Calculated properties

| compound | symmetry | system | functional | work function [eV] |
|---|---|---|---|---|
| Ir2Pt6BeSi3 | R3m | (11-20) surface | r2SCAN meta-GGA | 5.16 |
| cubic NiGa2 | Fm-3m | (110) facet, no spin | GGA-PBEsol | 4.65 |
| SbTe4 | P21/m | (102) surface | r2SCAN+rVV10 | 4.62 |
| tetragonal LiPt2Be2 | I4/mmm | (001) facet | r2SCAN meta-GGA | 3.01 |
| orthorhombic LaPtGe2 | Immm | (031) facet | r2SCAN meta-GGA | 3.33 |
| LiIr3O8 | C2/m | (201) surface | r2SCAN meta-GGA | 6.64 |
| Ti4N3 | R-3m | (10-17) surface | r2SCAN meta-GGA | 3.36 |
| orthorhombic TaIr | Pmma | (100) facet | r2SCAN meta-GGA | 4.41 |